[r2SCAN meta-GGA] sapphire (Al₂O₃), Auᵢ defect, global-minimum configuration found for each charge state (remark: a doubtful state; not checked against measurements): minimum eigenvalue of the elastic dipole tensor P(q = -1), electron chemical potential at the VBM (positive for a defect that expands the host) = 32.2 eV, middle eigenvalue of the elastic dipole tensor, charge state -1, EF at the valence band maximum (positive for lattice expansion) = 44.2 eV, largest principal value of the elastic dipole tensor in charge state -1 with the Fermi level at the VBM (positive for lattice expansion) = 52.2 eV